- C15 ZrW₂, neutral missing Zr atom (v(Zr)), 24-atom cell: rev-vdW-DF2 near-Fermi-level density of states (DOS, window half-width ≈ 0.4 eV) 0.757 states/eV per atom
- Ca₂CuO₂Br₂, Se replacing Br (Se(Br)) in a sheet, 1 in 8: optB88-vdW near-Fermi-level density of states (DOS, window half-width ≈ 0.4 eV) 0.175 states/eV per atom
- ordered Ba₀.₅Sr₀.₅HfPt₂Bi₂ (#160): PBEsol near-Fermi-level density of states (DOS, window half-width ≈ 0.4 eV) 0.279 states/eV per atom
- ordered Hf₀.₂₅Zr₀.₇₅N (#65): vdW-DF-cx near-Fermi-level density of states (DOS, window half-width ≈ 0.4 eV) 0.319 states/eV per atom